Computed values

When ordered Ge0.5Si5.5C (R3m, rhombohedral) (ε_[0001] = -2.4%, uniaxial) is calculated with r²SCAN+rVV10, the density of states N(E) averaged over approximately EF ± 0.4 eV is 0.074 states/eV per atom, the total energy per atom referenced to zero strain is 7.676 meV/atom and the σ (uniaxial, tension positive) is -5.933 GPa.